Calculated properties

Cu4P (I4/m); MACE-MPA-0 (machine-learned potential); elastic constant C44: 41.96 GPa; Poisson's ratio (Hill average): 0.397; longitudinal speed of sound in a polycrystal: 4.629 km/s; transverse speed of sound in a polycrystal: 1.917 km/s; elastic Debye temperature: 281.4 K
Ba2IrNiO6 (Fm-3m, no. 225); DFT-PBEsol; elastic constant C44: 85.85 GPa; largest spin moment on one atom: 1.675 μB; Poisson's ratio (Hill average): 0.296; longitudinal speed of sound in a polycrystal: 5.457 km/s; transverse speed of sound in a polycrystal: 2.936 km/s; elastic Debye temperature: 419.3 K
InGa4P2As3 (R3m); GFN1-xTB (tight binding); elastic constant C44: 26.63 GPa; Poisson's ratio (Hill average): 0.293; Vickers hardness (empirical estimate): 4.653 GPa; longitudinal speed of sound in a polycrystal: 4.688 km/s; transverse speed of sound in a polycrystal: 2.538 km/s; elastic Debye temperature: 293.9 K
Zr2AuC (R-3m, no. 166); MACE-MPA-0 (machine-learned potential); elastic constant C44: 73.22 GPa; Poisson's ratio (Hill average): 0.310; longitudinal speed of sound in a polycrystal: 5.000 km/s; transverse speed of sound in a polycrystal: 2.625 km/s; elastic Debye temperature: 338.4 K
GaAlNP (P3m1, no. 156); SevenNet-l3i5 (machine-learned potential); elastic constant C44: 41.88 GPa; Poisson's ratio (Hill average): 0.322; Vickers hardness (empirical estimate): 6.174 GPa; longitudinal speed of sound in a polycrystal: 6.402 km/s; transverse speed of sound in a polycrystal: 3.280 km/s; elastic Debye temperature: 438.9 K
MoCd4 (Im-3m, no. 229); hybrid DFT (HSE06); elastic constant C44: 33.69 GPa; largest spin moment on one atom: 3.096 μB; Poisson's ratio (Hill average): 0.296; longitudinal speed of sound in a polycrystal: 3.241 km/s; transverse speed of sound in a polycrystal: 1.745 km/s; elastic Debye temperature: 189.8 K
Cs2GeF4Br2 (I4/mmm, no. 139); HSE12s; elastic constant C44: 2.48 GPa; highest zone-centre vibration of the computed cell: 609.5 cm⁻¹; Poisson's ratio (Hill average): 0.346; longitudinal speed of sound in a polycrystal: 2.220 km/s; transverse speed of sound in a polycrystal: 1.078 km/s; elastic Debye temperature: 117.0 K
Al4NP3 (R3m, no. 160); GFN1-xTB (tight binding); elastic constant C44: 30.26 GPa; Poisson's ratio (Hill average): 0.294; Vickers hardness (empirical estimate): 5.242 GPa; longitudinal speed of sound in a polycrystal: 7.194 km/s; transverse speed of sound in a polycrystal: 3.886 km/s; elastic Debye temperature: 480.6 K
Ti3Mo2Zr3C8 (P3m1); PET-OMAD-S (machine-learned potential); elastic constant C44: 50.95 GPa; Poisson's ratio (Hill average): 0.396; longitudinal speed of sound in a polycrystal: 6.388 km/s; transverse speed of sound in a polycrystal: 2.648 km/s; elastic Debye temperature: 371.1 K
TaAgZn2 (P4mm); PET-OMat-S (machine-learned potential); elastic constant C44: 76.01 GPa; Poisson's ratio (Hill average): 0.328; longitudinal speed of sound in a polycrystal: 3.971 km/s; transverse speed of sound in a polycrystal: 2.009 km/s; elastic Debye temperature: 265.5 K
Ir2ZnSi (P4/mmm, no. 123); SevenNet-0 (machine-learned potential); elastic constant C44: 54.64 GPa; Poisson's ratio (Hill average): 0.421; longitudinal speed of sound in a polycrystal: 5.001 km/s; transverse speed of sound in a polycrystal: 1.845 km/s; elastic Debye temperature: 257.5 K
Ga3AlBAs5 (R3m, no. 160); PET-MAD-S 1.6 (machine-learned potential); elastic constant C44: 44.38 GPa; Poisson's ratio (Hill average): 0.231; Vickers hardness (empirical estimate): 7.250 GPa; longitudinal speed of sound in a polycrystal: 5.279 km/s; transverse speed of sound in a polycrystal: 3.121 km/s; elastic Debye temperature: 373.5 K